Simulation summary

Q: What does r²SCAN+rVV10 give for TaAs2 (C2/m) (+1.6% biaxial strain in the (010) plane)?
A: The computed E_gap is 0.0 eV.

Task: estimate the GFN1-xTB (tight binding) result for monoclinic sodium silver iodide NaAg4I5 (#12).
Answer: cell volume per atom 29 Å³ per atom